Q: What does HSE06 hybrid DFT give for C on N's site next to interstitial H in beta-Si3N4 [P63/m] (charge -1, spin 1/2, on the N site with 3 Si at a mean 1.74 Å, about Cs symmetry, nucleus: Si with 4 N at 1.70 to 1.73 Å, 3.12 Å from the atom with the most spin) (remark: this charge is never the stable one)?
A: The ∫(ρ↑ − ρ↓) dV over the atom's Voronoi cell is 0.031 electrons, the atomic s spin population ρs (PAW sphere) is 0.013 electrons, the Np↑ − Np↓ in the atom's PAW sphere is 0.016 electrons and the d-projected spin magnetization within the atom's PAW sphere is 0.002 electrons.